First-principles data

## DyZrPd₆ in Fm3̄m
r2SCAN results
remark: 4f moments left out
total magnetic moment per atom: 0.00 μ_B/atom

## KSi₂N₃ in Cmc2₁
HSE06 results
calculated bandgap: 5.07 eV

## Mg₃Zn₁₂SiTe₁₆ in I4̄m2
r2SCAN results
bandgap calculated with spin–orbit coupling (SOC): 0.58 eV

## Ti₄NiSi₄ in Pnma
r2SCAN results
ΔEf: -0.73 eV atom⁻¹

## Zr₂Si in I4/mcm
r2SCAN results
minimum site-exchange energy of two unlike atoms: 4.31 eV

## rock-salt NiO
r2SCAN results
weighted surface energy γ̄ (Wulff shape): 1.131 J/m2
equilibrium morphology flatness: 1
elongation of the Wulff shape: 1
formation energy E_f of 5 nm NPs: -1.073 eV atom⁻¹

## La₂Ti₃O₉ in C2/m
HSE06 results
calculated bandgap: 3.58 eV

## rock-salt TiB in Fm3̄m
r2SCAN results
ΔEf: -0.38 eV atom⁻¹
measured: TiB (orthorhombic, Pnma): formation enthalpy = -160.2 kJ/mol (298 K)

## Ta₂V₃Co in R3̄m, spin-paired calculation
r2SCAN results
mass density: 11.12 g cm⁻³
E_coh per atom: 5.93 eV atom⁻¹
electronic density of states at the Fermi level N(EF): 1.173 per eV per atom

## Ag₂HgSiSe₃S in P1
r2SCAN results
ΔEf: -0.35 eV atom⁻¹

## CuPt-ordered InSb₀.₅As₀.₅ (112̄6)
r²SCAN+rVV10 results
γ_surf: 0.66 J/m2

## columbite-type CdTa₂O₆
HSE06 results
calculated Eg^dir: 5.76 eV

## SnSb4Se7 in P-3m1
HSE06+D3 results
calculated bandgap: 0.06 eV

## Ca₃₅ZrN₁₂Te₁₈ (101̄) in P1
r²SCAN+rVV10 results
γ_surf: 0.83 J/m2

## Mg₁₅ZnTa₈N₂₄ in P1
r²SCANh results
total magnetic moment per atom: 0.00 μ_B/atom

## MgBe4Te5 in P3m1
G0W0 with spin-orbit coupling results
calculated bandgap: 2.76 eV